First-principles data

formula & symmetry & system & method & ionization energy [eV] & observed \\
\hline
alpha-SnO & P4/nmm & sheet, 2 layers & LDA & 4.80 & SnO (P4/nmm): ionisation energy 4.65 eV (film, p-type, measured in air, photoelectron spectroscopy in air) \\
vacancy-ordered double perovskite cesium tin(IV) chloride & - & (111) face, 18.6 Å thick layer & PBE & 6.85 & - \\
6H-cadmium(II) iodide & #164 & ultrathin sheet, 4-layer slab & HSE06+D3(BJ) & 6.91 & - \\
β-gallium(II) sulfide & #194 & ultrathin sheet, thickness 1 layer & PBE+D3(BJ) & 6.29 & GaS (P63/mmc): ionisation energy 6.5 eV \\
indium gallium arsenide In2GaAs3 & - & (11-20)-oriented slab, slab thickness ca. 11 Å, Miller indices {110} referred to the underlying cubic lattice & optB86b-vdW & 5.01 & - \\
hafnium zirconium sulfide HfZrS4 & - & neutral antisite Hf on the Zr sublattice (Hf_Zr) in a sheet, 36 atoms per supercell & HSE06 & 6.99 & - \\
corundum-type indium(III) oxide & - & (0001) face, 9.7 Å thick layer & PBEsol & 6.62 & In2O3 (Ia-3): ionisation energy 8.15 eV \\
rutile cobalt fluoride & - & (100) face, 11.5 Å thick layer & PBEsol & 5.90 & - \\